DFT results

RPBE on r²SCAN geometries gives lithium impurity atoms dissolved in hexagonal molybdenum monocarbide in P-6m2 (chemical potentials bounded by the elemental phases or spontaneous vacancy formation, competing compounds not considered) (remark: not checked against measurements) an equilibrium activation energy for diffusion by the interstitial mechanism, relative to its most stable site (Mo-rich limit) of 3.51 eV and an equilibrium activation energy for diffusion by the interstitial mechanism, relative to its most stable site (C-rich limit) of 3.51 eV.